Calculated properties

| Compound | Case | Theory | Remark | Bader charge of the attacked Si [e] | Bader charge of the leaving F [e] | Bader charge of the molecule's S [e] | Bader charge of the transferred H [e] |
|---|---|---|---|---|---|---|---|
| amorphous fluorinated silicon oxide (SiOF) with 7 at.% fluorine (simulation cell Si₃₆F₈O₆₈) | reaction Si-F + H2S → Si-SH + HF of one molecule with one Si-F bond, at one 1.58 Å bond picked for a low transition state, with the attacked Si bonded to 1 F and 3 O, and the leaving F to 1 Si, at the transition state | r²SCAN+rVV10 | the glass is a bond-switching model | 3.16 | -0.78 | -0.42 | 0.44 |